Simulation summary

Formula  Space group  Case  Theory  Electron affinity [eV]
trigonal Al₂NP(11-20) slab  P3m1  5.2 Å thin film  HSE06  3.56